Simulation summary

hybrid DFT (HSE06) predicts that the $\mathrm{C_{O}}$–$\mathrm{Cu_{i}}$ pair in α-quartz SiO$_2$ (space group P3$_2$21, #154) (total magnetic moment 1 μB for q = 0 and 0 μB for q = -1, metastable configuration at q = 0) has a transition level above valence band (0/-1) of 4.40 eV and a transition level below conduction band (0/-1) of 3.43 eV.

ωB97M-V//r²SCAN+rVV10 gives the reaction O-H* + Ta(NtBu)(NEt2)3 → O-Ta(NtBu)(NEt2)2* + HNEt2 (first ligand exchange) on hydroxylated monoclinic HfO$_2$(001) with 7.6 bridging OH/nm² (1.06 nm² surface cell) (remark: not checked against measurements) an adsorption energy before reaction (negative if bound) of -1.81 eV, a reaction energy (from the separated reactants to the separated products) of -0.82 eV, a reaction energy (from the separated reactants to the separated products, at the best site found) of -2.90 eV, a reaction energy (from the separated reactants to the adsorbed products, before desorption) of -2.12 eV and a desorption energy of the gaseous product of 1.30 eV.

rev-vdW-DF2 gives (CH$_3$)$_3$CN-precovered Mo(321) (3.0 (CH$_3$)$_3$CN per nm²) with adsorbed NH$_2$ (surface cell area 1.67 nm²) (remark: the layer has a lower arrangement that the search missed; the search may have missed a lower arrangement of the layer) a shortest bond from adsorbate N to surface Mo of 2.14 Å and a N-H bond length within the adsorbate of 1.02 Å.

r²SCAN+rVV10 predicts that layered hexagonal (held flat) Al0.75Sc0.25N with Ca on 2.08% of the cation sites and Si on 2.08% of the cation sites (stress-free, one quasi-random Al34Sc12SiCaN48 cell) has an effective coordination number of Al of 4.6, a mean bond length of Al of 1.972 Å, an effective coordination number of Sc of 4.8, a mean bond length of Sc of 2.103 Å, an effective coordination number of Ca of 4.9 and a mean bond length of Ca of 2.217 Å.

G0W0@ωB97X-D3(BJ)//ωB97X-D3(BJ) gives gaseous PH(NHMe)2 (name: bis(methylamino)phosphine) a binding energy of occupied level 1 (counted from the highest, with levels of like energy grouped) of 8.9 eV, a binding energy of occupied level 2 (counted from the highest, with levels of like energy grouped) of 9.2 eV, a binding energy of occupied level 3 (counted from the highest, with levels of like energy grouped) of 10.0 eV, a binding energy of occupied level 4 (counted from the highest, with levels of like energy grouped) of 13.1 eV, a binding energy of occupied level 5 (counted from the highest, with levels of like energy grouped) of 13.2 eV and a binding energy of occupied level 6 (counted from the highest, with levels of like energy grouped) of 14.3 eV.

HSE06 on r²SCAN geometries gives an O atom (bonded to 3 In; 3.88 Å from the defect) at an O vacancy holding two H (charge +2; as one H on metal and a hydroxyl; the missing O was bonded to 2 In and 2 Zn; nearest metals Zn at 2.2 Å, In at 2.2 Å, Zn at 2.3 Å, In at 2.6 Å and In at 2.9 Å) in In-Zn-O in the amorphous phase (In:Zn at. ratio 2:1) (remark: such values missed their lab check; a learned potential made the glass; includes a lasting rearrangement of the glass) a quadrupole coupling C_Q of ¹⁷O of 3.81 MHz.

LAK on r²SCAN geometries gives an O atom (bonded to 2 In and 3 Zn; to 2 In and 4 Zn without the defect; 2.41 Å from the defect) at an O vacancy (charge +2; the missing O was bonded to 2 In and 2 Zn; nearest metals Zn at 2.1 Å, In at 2.2 Å, In at 2.3 Å, Zn at 2.4 Å and Zn at 3.2 Å) in amorphous In-Ga-Zn oxide (In:Ga:Zn = 5:1:6) (remark: such values missed their lab check; a learned potential made the glass) a quadrupole coupling C_Q of ¹⁷O of -2.70 MHz.

LAK on r²SCAN geometries gives an O atom (bonded to 1 In and 3 Zn; 3.16 Å from the defect) at an O vacancy (charge 0; the missing O was bonded to 1 In and 3 Zn; nearest metals Zn at 1.6 Å, Zn at 1.8 Å, Zn at 1.8 Å, In at 2.6 Å and Zn at 3.1 Å) in In-Zn-O in the amorphous phase (In:Zn at. ratio 1:3) (remark: such values missed their lab check; a learned potential made the glass) a quadrupole coupling C_Q of ¹⁷O of 3.83 MHz.

LAK on r²SCAN geometries gives 4H-SiC (P63mc) at a substitutional N doping level of 3.8×10²⁰/cm³ (0.781% of Si lattice sites) (periodic neutral impurity centers of C$_{1h}$ symmetry, pseudo-cubic site with a first shell of 4 C, pristine r2SCAN lattice vectors, non-SOC calculation) (remark: not checked against measurements; another form is close in energy, and other methods may prefer it) a share of the conduction band edge on N of 1.1 % and a spin splitting of the conduction band edge (minority minus majority) of 0.011 eV.

PBEsol + Boltzmann transport predicts that LaCu2Si2 (space group I4/mmm) (remark: the same calculation in r2SCAN missed its lab check) has an electron mean free path at 295 K, as ρλ over the phonon-limited resistivity (along a) of 13.2 nm, an electron mean free path at 295 K, as ρλ over the phonon-limited resistivity (along c) of 11.7 nm, a current-weighted electron mean free path at 295 K (along a) of 14.1 nm and a current-weighted electron mean free path at 295 K (along c) of 12.9 nm.

HISS gives Mo on Al's site near the interface of amorphous Al2O3 on monolayer MoS2 (2.0 Å into the amorphous Al2O3 from interface 1, at a site bonded to 4 O) (remark: one site in one model; shallow levels aren't counted; includes a wider rearrangement of the stack; the defect moves or rebonds away from this site) a stable charge with the Fermi level at the VBM of monolayer MoS2 of 3 e and a stable charge with the Fermi level at the CBM of monolayer MoS2 of 1 e.

PBEsol ΔSCF on r²SCAN geometries predicts that the $\mathrm{Ga_{Mg}}$–$\mathrm{V_{Mg}}$ pair in MgO (charge -1, atom: O with 5 Mg at 1.98 to 2.05 Å, 2.2 Å from the defect) (remark: such values missed their lab check) has a core-level O 1s binding-energy shift (relative to the perfect crystal) of -1.09 eV.